monoclinic Ca₃Zn₄Ga₂ in C2/m
functional: r²SCAN
mean atoms-in-molecules (AIM) basin volume for Ca: 15.5 Å³
mean atoms-in-molecules (AIM) basin volume for Zn: 23.5 Å³
mean atoms-in-molecules (AIM) basin volume for Ga: 26.2 Å³

Ni2FeSe6 in C2/m
functional: r2SCAN+rVV10
mean atoms-in-molecules (AIM) basin volume for Ni: 10.4 Å³
mean atoms-in-molecules (AIM) basin volume for Fe: 10.3 Å³
mean atoms-in-molecules (AIM) basin volume for Se: 22.6 Å³

monoclinic UO₂(HSO₄)₂ in P2₁/c
functional: r²SCAN
mean atoms-in-molecules (AIM) basin volume for U: 14.8 Å³
mean atoms-in-molecules (AIM) basin volume for H: 1.6 Å³
mean atoms-in-molecules (AIM) basin volume for S: 3.5 Å³
mean atoms-in-molecules (AIM) basin volume for O: 16.9 Å³

tetragonal FrAgO in I4/mmm
functional: r2SCAN+rVV10
mean atoms-in-molecules (AIM) basin volume for Fr: 39.5 Å³
mean atoms-in-molecules (AIM) basin volume for Ag: 26.8 Å³
mean atoms-in-molecules (AIM) basin volume for O: 14.8 Å³

tetragonal Tl₂CrF₅ in P4/mmm
functional: r2SCAN+U
mean atoms-in-molecules (AIM) basin volume for Tl: 29.1 Å³
mean atoms-in-molecules (AIM) basin volume for Cr: 7.3 Å³
mean atoms-in-molecules (AIM) basin volume for F: 14.5 Å³

monoclinic Ba₃NSe in C2/c
functional: r2SCAN+rVV10
mean atoms-in-molecules (AIM) basin volume for Ba: 35.1 Å³
mean atoms-in-molecules (AIM) basin volume for N: 22.4 Å³
mean atoms-in-molecules (AIM) basin volume for Se: 45.8 Å³

MnCoB2 in Pmn21
functional: r²SCAN
mean atoms-in-molecules (AIM) basin volume for Mn: 8.6 Å³
mean atoms-in-molecules (AIM) basin volume for Co: 9.0 Å³
mean atoms-in-molecules (AIM) basin volume for B: 7.2 Å³

Cr3Pd12Zn in P4/mmm
functional: r²SCAN
mean atoms-in-molecules (AIM) basin volume for Cr: 10.6 Å³
mean atoms-in-molecules (AIM) basin volume for Pd: 16.0 Å³
mean atoms-in-molecules (AIM) basin volume for Zn: 11.3 Å³

monoclinic Tl₂Cr₂TeS₆ in C2/m
functional: r²SCAN
mean atoms-in-molecules (AIM) basin volume for Tl: 30.2 Å³
mean atoms-in-molecules (AIM) basin volume for Cr: 10.0 Å³
mean atoms-in-molecules (AIM) basin volume for Te: 18.9 Å³
mean atoms-in-molecules (AIM) basin volume for S: 25.8 Å³

cubic Y₃Sb₅O₁₂ in I4̄3m
functional: r²SCAN
mean atoms-in-molecules (AIM) basin volume for Y: 12.4 Å³
mean atoms-in-molecules (AIM) basin volume for Sb: 21.7 Å³
mean atoms-in-molecules (AIM) basin volume for O: 14.0 Å³

monoclinic Sr₂Au₂In₃ in C2/m
functional: r²SCAN
mean atoms-in-molecules (AIM) basin volume for Sr: 20.4 Å³
mean atoms-in-molecules (AIM) basin volume for Au: 30.5 Å³
mean atoms-in-molecules (AIM) basin volume for In: 27.7 Å³

tetragonal Ca₂Pt₄AgGa₃ in P4̄m2
functional: r²SCAN
mean atoms-in-molecules (AIM) basin volume for Ca: 13.5 Å³
mean atoms-in-molecules (AIM) basin volume for Pt: 24.8 Å³
mean atoms-in-molecules (AIM) basin volume for Ag: 18.6 Å³
mean atoms-in-molecules (AIM) basin volume for Ga: 14.7 Å³

hexagonal Sr₂Mg₁₂Pd₇ in P6̄
functional: r²SCAN
mean atoms-in-molecules (AIM) basin volume for Sr: 20.3 Å³
mean atoms-in-molecules (AIM) basin volume for Mg: 7.5 Å³
mean atoms-in-molecules (AIM) basin volume for Pd: 42.6 Å³

hexagonal Ca₃IrAl₃Si₂ in P6̄2m
functional: r²SCAN
mean atoms-in-molecules (AIM) basin volume for Ca: 13.2 Å³
mean atoms-in-molecules (AIM) basin volume for Ir: 38.9 Å³
mean atoms-in-molecules (AIM) basin volume for Al: 11.2 Å³
mean atoms-in-molecules (AIM) basin volume for Si: 33.0 Å³

tetragonal TaMo₂B₂ in P4/mbm
functional: r²SCAN
mean atoms-in-molecules (AIM) basin volume for Ta: 12.9 Å³
mean atoms-in-molecules (AIM) basin volume for Mo: 13.4 Å³
mean atoms-in-molecules (AIM) basin volume for B: 9.5 Å³

monoclinic BaMg₃(P₂O₇)₂ in P2₁/c
functional: r²SCAN
mean atoms-in-molecules (AIM) basin volume for Ba: 23.8 Å³
mean atoms-in-molecules (AIM) basin volume for Mg: 4.8 Å³
mean atoms-in-molecules (AIM) basin volume for P: 2.8 Å³
mean atoms-in-molecules (AIM) basin volume for O: 15.2 Å³

orthorhombic La₃Rh₃Ga in Cmcm
functional: r²SCAN
mean atoms-in-molecules (AIM) basin volume for La: 22.6 Å³
mean atoms-in-molecules (AIM) basin volume for Rh: 24.2 Å³
mean atoms-in-molecules (AIM) basin volume for Ga: 18.3 Å³

orthorhombic Ag₂Au₅Al in Pbam
functional: r²SCAN
mean atoms-in-molecules (AIM) basin volume for Ag: 15.3 Å³
mean atoms-in-molecules (AIM) basin volume for Au: 20.0 Å³
mean atoms-in-molecules (AIM) basin volume for Al: 6.7 Å³

tetragonal BaFeSn₃ in I4mm
functional: r²SCAN
mean atoms-in-molecules (AIM) basin volume for Ba: 27.4 Å³
mean atoms-in-molecules (AIM) basin volume for Fe: 18.0 Å³
mean atoms-in-molecules (AIM) basin volume for Sn: 29.9 Å³

hexagonal HoHSe in P6̄m2
functional: r²SCAN
mean atoms-in-molecules (AIM) basin volume for Ho: 14.6 Å³
mean atoms-in-molecules (AIM) basin volume for H: 7.3 Å³
mean atoms-in-molecules (AIM) basin volume for Se: 26.8 Å³

orthorhombic Li₄Sr₃P₄ in Immm
functional: r²SCAN
mean atoms-in-molecules (AIM) basin volume for Li: 3.7 Å³
mean atoms-in-molecules (AIM) basin volume for Sr: 19.1 Å³
mean atoms-in-molecules (AIM) basin volume for P: 36.9 Å³

Ba2GdPuO6 in Fm-3m
functional: r2SCAN+U
mean atoms-in-molecules (AIM) basin volume for Ba: 24.9 Å³
mean atoms-in-molecules (AIM) basin volume for Gd: 13.8 Å³
mean atoms-in-molecules (AIM) basin volume for Pu: 14.1 Å³
mean atoms-in-molecules (AIM) basin volume for O: 15.1 Å³

tetragonal WNi₂Ru in P4/mmm
functional: r²SCAN
mean atoms-in-molecules (AIM) basin volume for W: 13.5 Å³
mean atoms-in-molecules (AIM) basin volume for Ni: 10.9 Å³
mean atoms-in-molecules (AIM) basin volume for Ru: 14.6 Å³

trigonal Sr₃Fe₂NbO₉ in P3̄m1
functional: r2SCAN+U
mean atoms-in-molecules (AIM) basin volume for Sr: 15.7 Å³
mean atoms-in-molecules (AIM) basin volume for Fe: 7.0 Å³
mean atoms-in-molecules (AIM) basin volume for Nb: 8.6 Å³
mean atoms-in-molecules (AIM) basin volume for O: 12.6 Å³

monoclinic Al₂VBr₈ in C2/c
functional: r2SCAN+U+rVV10
mean atoms-in-molecules (AIM) basin volume for Al: 5.4 Å³
mean atoms-in-molecules (AIM) basin volume for V: 12.4 Å³
mean atoms-in-molecules (AIM) basin volume for Br: 38.1 Å³

orthorhombic FrYZnPo₃ in Cmcm
functional: r2SCAN+rVV10
mean atoms-in-molecules (AIM) basin volume for Fr: 44.2 Å³
mean atoms-in-molecules (AIM) basin volume for Y: 17.0 Å³
mean atoms-in-molecules (AIM) basin volume for Zn: 18.1 Å³
mean atoms-in-molecules (AIM) basin volume for Po: 50.7 Å³

triclinic C₁₂H₂₀MgN₂ in P1̄
functional: r2SCAN+rVV10
mean atoms-in-molecules (AIM) basin volume for N: 14.9 Å³
mean atoms-in-molecules (AIM) basin volume for H: 7.2 Å³
mean atoms-in-molecules (AIM) basin volume for Mg: 6.4 Å³
mean atoms-in-molecules (AIM) basin volume for C: 10.2 Å³

orthorhombic La₃Mg₂Au₃Al in Amm2
functional: r²SCAN
mean atoms-in-molecules (AIM) basin volume for La: 23.8 Å³
mean atoms-in-molecules (AIM) basin volume for Mg: 9.2 Å³
mean atoms-in-molecules (AIM) basin volume for Au: 38.0 Å³
mean atoms-in-molecules (AIM) basin volume for Al: 18.7 Å³

monoclinic Sc₆PdAs₂Se₃ in C2/m
functional: r²SCAN
mean atoms-in-molecules (AIM) basin volume for Sc: 11.3 Å³
mean atoms-in-molecules (AIM) basin volume for Pd: 29.8 Å³
mean atoms-in-molecules (AIM) basin volume for As: 29.7 Å³
mean atoms-in-molecules (AIM) basin volume for Se: 29.5 Å³

Ba3YFe2O9 in P3m1
functional: r2SCAN+U
mean atoms-in-molecules (AIM) basin volume for Ba: 22.6 Å³
mean atoms-in-molecules (AIM) basin volume for Y: 11.7 Å³
mean atoms-in-molecules (AIM) basin volume for Fe: 6.5 Å³
mean atoms-in-molecules (AIM) basin volume for O: 13.2 Å³

hexagonal Na₂Ta₂(P₂O₇)₃ in P6₃/m
functional: r²SCAN
mean atoms-in-molecules (AIM) basin volume for Na: 8.3 Å³
mean atoms-in-molecules (AIM) basin volume for Ta: 8.9 Å³
mean atoms-in-molecules (AIM) basin volume for P: 2.9 Å³
mean atoms-in-molecules (AIM) basin volume for O: 17.2 Å³

monoclinic Au₄In₂Bi in C2/c
functional: r²SCAN
mean atoms-in-molecules (AIM) basin volume for Au: 23.2 Å³
mean atoms-in-molecules (AIM) basin volume for In: 19.0 Å³
mean atoms-in-molecules (AIM) basin volume for Bi: 24.3 Å³